Computed values

r²SCAN run on Ge1 Si10 Sn1 (space group Cm, no. 8), (100) biaxial strain, ε = -1% finished: longest Sn bond length in the first coordination shell = 2.549 Å, strain perpendicular to the (100) plane = 0.417 %